| Compound | Symmetry | System | Method | EA [eV] |
|---|---|---|---|---|
| In2AsSb | I-42d | (110) surface, 11.2 Å film | DFT-HSE06 | 3.86 |
| InAlTe3 | Cc | (010) surface, 6.4 Å film | PBEsol+D3(BJ) | 4.19 |
| orthorhombic Mg3SSe2(1 0 0) slab | Immm | 3.8 Å thick | DFT-r2SCAN | 3.13 |
| TiZnBaSe4 | - | thin (100)-oriented layer, thickness ≈ 12 Å, indices referred to the ordered cell, S substituted for the outermost Se | HISS | 3.51 |
| YMoN3 | Ama2 | (100) surface, 3.7 Å film | DFT-HSE06 | 2.58 |
| tetragonal SnCdK2S4(0 0 1) slab | I-42m | 10.1 Å thick | TASK | 4.81 |
| monoclinic HgTi2Br4(0 1 0) slab | C2/m | 5.2 Å thick | DFT-HSE06 | 3.16 |
| ZrF4 | Ccce | sheet, 3 layers | AM05 | 4.22 |
| monoclinic Al2Cs2P2S(0 1 0) slab | C2/m | 9.9 Å thick | HISS+SOC | 1.69 |
| tetragonal Al2TeSe4(1 0 0) slab | I4/m | 11.2 Å thick | DFT-PBEsol | 4.82 |
| monoclinic AlNbO4 | C2/m | (110) surface, 7.2 Å film | rVV10 | 3.38 |
| LaScO3 | P-6m2 | (11-20) surface, 17.8 Å film | DFT (LDA) | 4.51 |
| rhombohedral HfCaO3(0001) slab | R-3 | 10.1 Å thick | DFT (LDA) | 0.97 |
| monoclinic SrSbO2Cl(0 1 0) slab | P2_1/m | 12.5 Å thick | DFT-HSE06 | 1.64 |
| tetragonal Ba4SbTe2Br(1 0 0) slab | I4/mmm | 13.8 Å thick | DFT-HSE06 | 2.27 |
| HfO2 | - | thin (100)-oriented layer, approximately 7 Å thick | rev-vdW-DF2 | 2.35 |